Simulation summary

Formula & Theory & Remark & Enthalpy change from reactants to products at 298 K [kJ mol⁻¹] \\
\hline
gas-phase oxidative addition of HI to PtCl2(CO) to form PtHCl2I(CO) & PBE0-D3(BJ)//ωB97X-D3(BJ) & the same calculation in ωB97M-V missed its lab check on transition metals' reaction enthalpies; a species has a lower, rearranged form & -38.9 \\